{"formula": "CsNa2TaSe3S", "sg": "Cm, no. 8", "xc": "r2SCAN", "heat of formation [eV/atom]": -1.29}
{"formula": "cadmium(II) bromide (CdBr2)", "case": "2D form", "xc": "BLYP", "lowest ω_opt(Γ) (< 0 if imaginary) [cm^-1]": 62.09}
{"formula": "RuCoNiAl3", "sg": "P3m1", "xc": "TPSS", "near-Fermi-level density of states (DOS, window half-width ≈ 0.4 eV) [states/eV per atom]": 0.428}
{"formula": "ZrRu6Si5", "sg": "Cmmm, no. 65", "xc": "PBEsol", "V/N [A^3/atom]": 13.0}